Within PET-OMAD-S (machine-learned potential), PdPt3Si2Y2 (#156) is found to have an elastic tensor component C44 of 58.44 GPa, an isotropic Poisson ratio (VRH) of 0.330, an isotropic aggregate VP of 4.381 km s⁻¹, a transverse elastic wave velocity in the polycrystal of 2.205 km s⁻¹ and an elastic-constant Debye temperature TD of 282.2 K.
MgPd2Pt (#123) was studied in PET-OMAD-S (machine-learned potential), where its elastic tensor component C44 equals 97.72 GPa, its isotropic Poisson ratio (VRH) equals 0.342, its isotropic aggregate VP equals 4.564 km s⁻¹, its transverse elastic wave velocity in the polycrystal equals 2.239 km s⁻¹ and its elastic-constant Debye temperature TD equals 304.3 K.
Within MACE-MPA-0 (machine-learned potential), Fe6GeTl (#123) is found to have an elastic tensor component C44 of 92.37 GPa, an isotropic Poisson ratio (VRH) of 0.347, an isotropic aggregate VP of 4.721 km s⁻¹, a transverse elastic wave velocity in the polycrystal of 2.285 km s⁻¹ and an elastic-constant Debye temperature TD of 322.5 K.
Within PET-MAD-S 1.6 (machine-learned potential), In5Ga2P5As2 (R3m) is found to have an elastic tensor component C44 of 28.72 GPa, an isotropic Poisson ratio (VRH) of 0.284, a HV (empirical estimate) of 4.896 GPa, an isotropic aggregate VP of 4.708 km s⁻¹, a transverse elastic wave velocity in the polycrystal of 2.585 km s⁻¹ and an elastic-constant Debye temperature TD of 293.8 K.
Within PET-OMAD-S (machine-learned potential), ZrAuZn2 (P4/mmm) is found to have an elastic tensor component C44 of 68.12 GPa, an isotropic Poisson ratio (VRH) of 0.319, an isotropic aggregate VP of 4.091 km s⁻¹, a transverse elastic wave velocity in the polycrystal of 2.111 km s⁻¹ and an elastic-constant Debye temperature TD of 274.6 K.
ScB2C2 (I4/mcm) was studied in PET-MAD-S 1.6 (machine-learned potential), where its elastic tensor component C44 equals 56.52 GPa, its isotropic Poisson ratio (VRH) equals 0.255, its isotropic aggregate VP equals 9.800 km s⁻¹, its transverse elastic wave velocity in the polycrystal equals 5.618 km s⁻¹ and its elastic-constant Debye temperature TD equals 889.3 K.
Within PET-OMat-S (machine-learned potential), Hg8S6SeTe (#160) is found to have an elastic tensor component C44 of 13.48 GPa, an isotropic Poisson ratio (VRH) of 0.350, an isotropic aggregate VP of 2.982 km s⁻¹, a transverse elastic wave velocity in the polycrystal of 1.433 km s⁻¹ and an elastic-constant Debye temperature TD of 156.9 K.
Within PET-MAD-S 1.6 (machine-learned potential), Ge2In3RhZr3 (#189) (remark: doubtful: the cell is unstable against strain in DFT) is found to have an elastic tensor component C44 of 57.60 GPa, an isotropic Poisson ratio (VRH) of 0.353, an isotropic aggregate VP of 4.419 km s⁻¹, a transverse elastic wave velocity in the polycrystal of 2.104 km s⁻¹ and an elastic-constant Debye temperature TD of 261.9 K.